Simulation summary

Calculations on the (10-10) facet of trigonal In2V4CN in P-3m1 (5.2-Å-thick slab) with DFT (PBEsol) yield an avg. NN distance rNN of 2.172 Å, a distance between the top and bottom atomic planes of the slab of 4.857 Å and a shortest interatomic distance of 1.909 Å.
Calculations on the (100) facet of monoclinic Zn3Cd2SSe4 in C2 (13.7-Å-thick slab) with HSE06 hybrid DFT yield an avg. NN distance rNN of 2.426 Å, a distance between the top and bottom atomic planes of the slab of 13.28 Å and a shortest interatomic distance of 2.285 Å.
Calculations on the (11-20) facet of hexagonal RuWB4 in P-6m2 (5.8-Å-thick slab) with r2SCAN meta-GGA yield an avg. NN distance rNN of 1.871 Å, a distance between the top and bottom atomic planes of the slab of 4.211 Å and a shortest interatomic distance of 1.673 Å.
Calculations on the (11-20) facet of rhombohedral Pd4Sc2LaMg in R-3m (6.8-Å-thick slab) with r2SCAN meta-GGA yield an avg. NN distance rNN of 2.717 Å, a distance between the top and bottom atomic planes of the slab of 4.788 Å and a shortest interatomic distance of 2.641 Å.
With r2SCAN meta-GGA, we obtain for the (100) facet of tetragonal Hf2CN in P4/nmm (8.0-Å-thick slab) an avg. NN distance rNN of 2.188 Å, a distance between the top and bottom atomic planes of the slab of 6.421 Å and a shortest interatomic distance of 2.110 Å.
Calculations on a freestanding sheet of rhombohedral SrGe2As2 in R-3m (layer count 2) with r2SCAN+rVV10 yield an avg. NN distance rNN of 2.703 Å, a height difference Δz between the highest and lowest atoms of 15.29 Å and an average interlayer distance d of 8.611 Å.
With HSE06 hybrid DFT, we obtain for the (110) facet of tetragonal Al2SiTe in I-42d (10.5-Å-thick slab) an avg. NN distance rNN of 2.484 Å, a distance between the top and bottom atomic planes of the slab of 9.129 Å and a shortest interatomic distance of 2.382 Å.
Calculations on the (010) facet of orthorhombic HfO2 in Pbcn (11.4-Å-thick slab) with HSE06 hybrid DFT yield an avg. NN distance rNN of 2.005 Å, a distance between the top and bottom atomic planes of the slab of 10.19 Å and a shortest interatomic distance of 1.954 Å.
Calculations on the (10-10) facet of hexagonal SnRhLu in P-62m (6.5-Å-thick slab) with r2SCAN meta-GGA yield an avg. NN distance rNN of 2.738 Å, a distance between the top and bottom atomic planes of the slab of 4.949 Å and a shortest interatomic distance of 2.663 Å.
With r2SCAN meta-GGA, we obtain for the (10-11) facet of rhombohedral ZnCu6 in R-3 (12.7-Å-thick slab) an avg. NN distance rNN of 2.480 Å, a distance between the top and bottom atomic planes of the slab of 11.85 Å and a shortest interatomic distance of 2.406 Å.
With r2SCAN meta-GGA, we obtain for the (100) facet of tetragonal AlZn2SrSi in I4mm (10.6-Å-thick slab) an avg. NN distance rNN of 2.661 Å, a distance between the top and bottom atomic planes of the slab of 8.895 Å and a shortest interatomic distance of 2.439 Å.
Calculations on a (101) slab of Ag4RuY5 (thickness: approx. 10 Å, indexing: ordered cell, substitution: Cu for outermost Ag) with DFT (PBEsol) yield an avg. NN distance rNN of 2.904 Å, a height difference Δz between the highest and lowest atoms of 9.197 Å and a minimum distance d_min from a substitution site to any atom in the rest of the slab of 2.817 Å.
With HSE06 hybrid DFT, we obtain for the (111) facet of cubic ThCs2Cl6 in Fm-3m (18.5-Å-thick slab) an avg. NN distance rNN of 2.921 Å, a distance between the top and bottom atomic planes of the slab of 15.67 Å and a shortest interatomic distance of 2.667 Å.
Calculations on the (110) surface of Ba3Ga4Si2 in C2/m (16.2 Å film) with r2SCAN meta-GGA yield an avg. NN distance rNN of 2.763 Å, a distance between the top and bottom atomic planes of the slab of 15.24 Å and a shortest interatomic distance of 2.312 Å.
With r2SCAN meta-GGA, we obtain for the (100) surface of La5IrGa2 in Pbam (11.9 Å film) an avg. NN distance rNN of 2.968 Å, a distance between the top and bottom atomic planes of the slab of 10.93 Å and a shortest interatomic distance of 2.676 Å.
Calculations on the (010) facet of monoclinic Zn2Ca3As4 in C2/m (4.1-Å-thick slab) with r2SCAN meta-GGA yield an avg. NN distance rNN of 2.572 Å, a distance between the top and bottom atomic planes of the slab of 2.315 Å and a shortest interatomic distance of 2.416 Å.